First-principles data

When Rh in place of one Si atom 0.5 Å below the Si-terminated tetragonal MoSi2(112) surface is calculated with rev-vdW-DF2 (remark: this method missed its lab check on pure metals; metastable, as a structure with a displaced host atom lies lower), the ΔE_sub (Rh from Rh(s), Si to Si(s)) is 0.12 eV and the segregation energy relative to the equivalent site 4.4 Å below the surface (negative if this site is favored) is -2.21 eV.
When the (110) face of rhodium with one carbon atom incorporated substitutionally in its first atomic layer (carbon relaxes away from the ideal site) is calculated with BEEF-vdW on rescaled rev-vdW-DF2 geometries (remark: the same calculation in rev-vdW-DF2 missed its lab check on pure metals), the reaction energy for C substitution on the Rh site, consuming CH4(g) and producing 2 H2(g) and Rh(s) is 1.89 eV and the segregation energy relative to the equivalent site 5.2 Å below the surface (negative if this site is favored) is -1.42 eV.
When Au on Ni's site in amorphous Ni50Zr50 (mean over sites) is calculated with RPBE on r²SCAN geometries (remark: not checked against measurements; a learned potential made the glass; only 2 sites gave a value), the substitution energy with bulk Au and bulk Ni as reference states is 0.01 eV.
We ran r²SCAN+rVV10 on rescaled rev-vdW-DF2 geometries on Ga substituting for one Si atom at a depth of 4.1 Å in Si-terminated NbSi2(10-12) (remark: the same calculation in rev-vdW-DF2 missed its lab check on pure metals) and found that its formation energy of substitutional Ga at the Si site relative to GaH3(g) − 3/2 H2(g) and Si(s) is -1.05 eV.
When one copper atom replacing silicon 2.1 Å into CsCl-type RuSi from the (110) facet terminated by ruthenium and silicon is calculated with RPBE on rescaled rev-vdW-DF2 geometries (remark: the same calculation in rev-vdW-DF2 missed its lab check on pure metals), the ΔE_sub (Cu from Cu(s), Si to Si(s)) is 1.59 eV and the segregation energy relative to the equivalent site 4.2 Å below the surface (negative if this site is favored) is 0.20 eV.
We ran RPBE on rescaled rev-vdW-DF2 geometries on Al substituting for one Sc atom at a depth of 4.8 Å in Sc-terminated ScSi(010) (axes c < a < b) (remark: the same calculation in rev-vdW-DF2 missed its lab check on pure metals; run without spin, though it may be magnetic) and found that its ΔE_sub (Al from Al(s), Sc to Sc(s)) is 2.38 eV.
We ran BEEF-vdW on rescaled rev-vdW-DF2 geometries on Pt in place of one W atom 4.6 Å below the W(100) surface (remark: the same calculation in rev-vdW-DF2 missed its lab check on pure metals) and found that its ΔE_sub (Pt from Pt(s), W to W(s)) is 0.86 eV.
We ran BEEF-vdW on rescaled rev-vdW-DF2 geometries on Co in place of one Ir atom 1.8 Å below the Ir(100) surface (remark: the same calculation in rev-vdW-DF2 missed its lab check on pure metals; the real surface reconstructs, unlike this one; its moment differs between functionals, so its structure may too) and found that its ΔE_subst with ferromagnetic Co(s) as source and Ir(s) as sink is 0.09 eV and its segregation energy relative to the equivalent site 3.8 Å below the surface (negative if this site is favored) is -0.09 eV.
When Pt substituting for one Al atom at a depth of 4.0 Å in Al-terminated Al3Ta(110) is calculated with RPBE on rescaled rev-vdW-DF2 geometries (remark: the same calculation in rev-vdW-DF2 missed its lab check on pure metals), the ΔE_sub (Pt from Pt(s), Al to Al(s)) is -0.06 eV.
When one titanium atom incorporated on the tantalum sublattice of TaSi2 at 1.2 Å below the silicon-terminated (10-12) face is calculated with r²SCAN+rVV10 on rescaled rev-vdW-DF2 geometries (remark: the same calculation in rev-vdW-DF2 missed its lab check on pure metals), the ΔE_sub (Ti from Ti(s), Ta to Ta(s)) is -0.36 eV and the segregation energy relative to the equivalent site 4.2 Å below the surface (negative if this site is favored) is -0.19 eV.
We ran rev-vdW-DF2 on the Pt_Al defect 4.2 Å beneath the Al/Ni-terminated (110) surface of NiAl (remark: this method missed its lab check on pure metals) and found that its ΔE_sub (Pt from Pt(s), Al to Al(s)) is 0.62 eV.
When Sn_Al in the topmost plane of θ-CuAl2(001) (Al termination) is calculated with r²SCAN+rVV10 on rescaled rev-vdW-DF2 geometries (remark: the same calculation in rev-vdW-DF2 missed its lab check on pure metals), the ΔE_sub for host + α-Sn(s) → Sn-substituted host + Al(s) is -0.10 eV and the segregation energy relative to the equivalent site 4.7 Å below the surface (negative if this site is favored) is -1.00 eV.
When the (110) face of tantalum with one oxygen atom incorporated substitutionally in its first atomic layer (oxygen relaxes away from the ideal site) is calculated with rev-vdW-DF2 (remark: this method missed its lab check on pure metals; metastable, as the impurity lies lower away from the site), the E_sub (O from H2O(g) − H2(g), Ta to Ta(s)) is -1.29 eV and the segregation energy relative to the equivalent site 4.6 Å below the surface (negative if this site is favored) is -1.70 eV.
When Ti-doped stepped Mo(321) (one dopant atom on the Mo site 2.3 Å below the surface) is calculated with RPBE on rescaled rev-vdW-DF2 geometries (remark: the same calculation in rev-vdW-DF2 missed its lab check on pure metals), the ΔE_sub (Ti from Ti(s), Mo to Mo(s)) is -0.87 eV and the segregation energy relative to the equivalent site 4.0 Å below the surface (negative if this site is favored) is -0.08 eV.
We ran rev-vdW-DF2 on one aluminum atom incorporated on the zirconium sublattice of ZrSi2 at 1.1 Å below the silicon-terminated (021) face (axes c < a < b) (remark: this method missed its lab check on pure metals) and found that its ΔE_sub (Al from Al(s), Zr to Zr(s)) is 2.64 eV.
We ran r²SCAN+rVV10 on rescaled rev-vdW-DF2 geometries on Si-terminated tetragonal WSi2(112) with one W atom 3.1 Å below the surface replaced by Sb (remark: the same calculation in rev-vdW-DF2 missed its lab check on pure metals; metastable, as a structure with a displaced host atom lies over 1 eV lower) and found that its formation energy of substitutional Sb at the W site relative to SbH3(g) − 3/2 H2(g) and W(s) is 3.30 eV and its segregation energy relative to the equivalent site 5.1 Å below the surface (negative if this site is favored) is -1.05 eV.
When one ruthenium atom incorporated on the nickel sublattice of NiSi2 at 3.8 Å below the silicon-terminated (111) face is calculated with r²SCAN+rVV10 on rescaled rev-vdW-DF2 geometries (remark: the same calculation in rev-vdW-DF2 missed its lab check on pure metals), the ΔE for host + Ru(s) → host with Ru replacing one Ni + Ni(s, ferromagnetic) is -0.35 eV.
When Ti in place of one Ni atom 3.3 Å below the Ni/Si-terminated NiSi(010) surface (axes b < a < c) is calculated with rev-vdW-DF2 (remark: this method missed its lab check on pure metals), the ΔE for host + Ti(s) → host with Ti replacing one Ni + Ni(s, ferromagnetic) is 1.23 eV and the segregation energy relative to the equivalent site 5.0 Å below the surface (negative if this site is favored) is -0.12 eV.
When the B_Ru defect 4.4 Å below the Ru(10-11) surface is calculated with BEEF-vdW on rescaled rev-vdW-DF2 geometries (remark: the same calculation in rev-vdW-DF2 missed its lab check on pure metals), the formation energy of substitutional B at the Ru site relative to BH3(g) − 3/2 H2(g) and Ru(s) is 1.03 eV.
When Ge substituting for one Si atom at a depth of 4.5 Å in Si-terminated IrSi(011) (b < a < c setting) is calculated with BEEF-vdW on rescaled rev-vdW-DF2 geometries (remark: the same calculation in rev-vdW-DF2 missed its lab check on pure metals), the ΔE_sub (Ge from Ge(s), Si to Si(s)) is 0.90 eV.
We ran RPBE on rescaled rev-vdW-DF2 geometries on substitutional P at the Sc site 0.2 Å below the Al/Sc-terminated Al3Sc(111) surface (phosphorus relaxes away from the ideal site) (remark: the same calculation in rev-vdW-DF2 missed its lab check on pure metals) and found that its formation energy of substitutional P at the Sc site relative to PH3(g) − 3/2 H2(g) and Sc(s) is 1.85 eV and its segregation energy relative to the equivalent site 4.9 Å below the surface (negative if this site is favored) is -0.86 eV.
We ran RPBE on rescaled rev-vdW-DF2 geometries on Si-terminated MnP-type RhSi(011) with Pt substituted for one Rh atom 0.5 Å below the surface (b < a < c setting) (remark: the same calculation in rev-vdW-DF2 missed its lab check on pure metals) and found that its ΔE_sub (Pt from Pt(s), Rh to Rh(s)) is -0.08 eV and its segregation energy relative to the equivalent site 3.3 Å below the surface (negative if this site is favored) is -0.20 eV.
We ran r²SCAN+rVV10 on rescaled rev-vdW-DF2 geometries on the In_Cu defect 1.8 Å below the Cu(100) surface (remark: the same calculation in rev-vdW-DF2 missed its lab check on pure metals) and found that its formation energy of substitutional In at the Cu site relative to InH3(g) − 3/2 H2(g) and Cu(s) is -1.56 eV and its segregation energy relative to the equivalent site 5.4 Å below the surface (negative if this site is favored) is 0.14 eV.
We ran rev-vdW-DF2 on the Ru_Co defect 0.1 Å beneath the Co/Si-terminated (100) surface of CoSi (remark: this method missed its lab check on pure metals; the clean slab may be magnetic) and found that its ΔE for host + Ru(s) → host with Ru replacing one Co + Co(s, ferromagnetic) is 0.05 eV.
We ran r²SCAN+rVV10 on rescaled rev-vdW-DF2 geometries on the Al/Rh-terminated (110) face of RhAl with one gallium atom substituted at a top-layer aluminum site (remark: the same calculation in rev-vdW-DF2 missed its lab check on pure metals) and found that its formation energy of substitutional Ga at the Al site relative to GaH3(g) − 3/2 H2(g) and Al(s) is -1.22 eV and its segregation energy relative to the equivalent site 4.3 Å below the surface (negative if this site is favored) is -0.51 eV.
When C in place of one N atom in the top plane of the N-terminated ε-TaN(10-11) surface is calculated with rev-vdW-DF2 (remark: this method missed its lab check on pure metals), the substitution energy (C taken from gaseous CH4 minus 2 H2, N returned to gaseous NH3 minus 3/2 H2) is 2.77 eV.
We ran r²SCAN+rVV10 on rescaled rev-vdW-DF2 geometries on the Hf_Si defect in the topmost plane of the Si-terminated (110) surface of Mo3Si (remark: the same calculation in rev-vdW-DF2 missed its lab check on pure metals) and found that its ΔE_sub (Hf from Hf(s), Si to Si(s)) is 1.71 eV and its segregation energy relative to the equivalent site 3.2 Å below the surface (negative if this site is favored) is -0.23 eV.
We ran BEEF-vdW on rescaled rev-vdW-DF2 geometries on the F_Al defect in the topmost plane of the Al-terminated (110) surface of Al3Ti (fluorine relaxes away from the ideal site) (remark: the same calculation in rev-vdW-DF2 missed its lab check on pure metals) and found that its reaction energy for substituting F for Al, consuming HF(g) and yielding ½ H2(g) and Al(s) is -0.56 eV and its segregation energy relative to the equivalent site 5.4 Å below the surface (negative if this site is favored) is -2.81 eV.
We ran BEEF-vdW on rescaled rev-vdW-DF2 geometries on substitutional Ni at the Co site 2.1 Å below the Al/Co-terminated CoAl(110) surface (remark: the same calculation in rev-vdW-DF2 missed its lab check on pure metals) and found that its substitution energy (Ni taken from ferromagnetic solid Ni, Co returned to ferromagnetic solid Co) is -0.22 eV and its segregation energy relative to the equivalent site 4.1 Å below the surface (negative if this site is favored) is -0.19 eV.
When Ga substituting for one Si atom at a depth of 5.1 Å in Si-terminated PtSi(011) (b < a < c setting) is calculated with r²SCAN+rVV10 on rescaled rev-vdW-DF2 geometries (remark: the same calculation in rev-vdW-DF2 missed its lab check on pure metals), the formation energy of substitutional Ga at the Si site relative to GaH3(g) − 3/2 H2(g) and Si(s) is -1.88 eV.
When Mo on Hf's site in amorphous Hf41Si11N48 (mean over sites) is calculated with RPBE on r²SCAN geometries (remark: not checked against measurements; a learned potential made the glass), the substitution energy with bulk Mo and bulk Hf as reference states is 2.65 eV.
We ran r²SCAN+rVV10 on rescaled rev-vdW-DF2 geometries on P in place of one Al atom 4.2 Å below the Al/Ru-terminated RuAl(110) surface (remark: the same calculation in rev-vdW-DF2 missed its lab check on pure metals; the slab may have a lower magnetic state) and found that its formation energy of substitutional P at the Al site relative to PH3(g) − 3/2 H2(g) and Al(s) is -0.31 eV.